{"formula": "InAl11O17", "sg": "P63/mmc, hexagonal", "case": "(10-10) plane strained biaxially by +1%", "xc": "DFT-HSE06", "theoretical Eg^dir [eV]": 4.832}